Computed values

r2SCAN predicts that MgHgPbSiP4 [I-4] has a CBM effective mass of 0.42 m_0. PBEsol predicts that cesium potassium mercury antimonide (Cs2K2HgSb2) [R-3m, #166] has a CBM effective mass of 0.28 m_0. rVV10 gives a freestanding sheet of SnSe (stannous selenide) [P21/m, #11] (4 layers) (remark: doubtful: the cells may differ in a second way, such as a distortion that only some of them made, so their differences needn't come from the stated change) a CBM effective mass of 0.12 m_0. r2SCAN gives half-Heusler GeIrTa a CBM effective mass of 0.28 m_0.